Formula; Symmetry; Case; Functional; Remark; Result
ordered Cd0.75Zn0.25Te; Cm; (001) biaxial strain, ε = -1.5%; GLLB-SC; -; directionally averaged hole effective mass (harmonic mean) 0.254 mₑ
B2NP; P3m1; -; GFN1-xTB (tight binding); without LO-TO splitting; highest-frequency Γ mode without LO–TO splitting 938 1/cm
NaTi4Ni3O12; Im-3; -; PBE+U; -; unit-cell parameter a 7.457 Å
HfZrPtSe6; P3m1; -; PBE+D3(BJ); -; enthalpy of formation -1.01 eV per atom
InB7P5As3; Cm; -; vdW-DF-C09; -; enthalpy of formation -0.10 eV per atom
ordered BaIn0.5Ga0.5O2F; I4/mmm; -; DFT-LDA; -; "mass per unit volume 6.929 g/cc; average nearest-neighbor distance 2.146 Å; unit-cell parameter a 5.682 Å; c 8.331 Å; average In-site bond length (6 nearest neighbors) 2.107 Å"
epsilon-gallium monotelluride; -; -; PBE+D3(BJ); -; lowest zone-centre optic mode frequency (negative when imaginary) 20.20 1/cm
Ti3Co2Ni2Si5; Pmm2; (001) in-plane biaxial strain of +3%, no out-of-plane cell relaxation; MACE-MPA-0 (machine-learned potential); -; "E_strained − E_unstrained 23.92 meV per atom; average in-plane stress (tensile positive) 8.585 GPa"